DFT results

HoSc2FeB4 in C2/m, monoclinic by PBE => mean atomic volume 13.8 Å3/atom
Au3CuSn4 in P2/m, monoclinic by PET-MAD-S 1.6 (machine-learned potential) => mean atomic volume 21.9 Å3/atom